Task: estimate the r2SCAN+rVV10 result for the Pt_Bi defect in BiSbTe3 in No. 10 (ordered alloy).
Answer: platinum Bader net charge at a total defect charge of +1 -0.27 e, platinum Bader net charge at a total defect charge of 0 -0.27 e and platinum Bader net charge at a total defect charge of -1 -0.32 e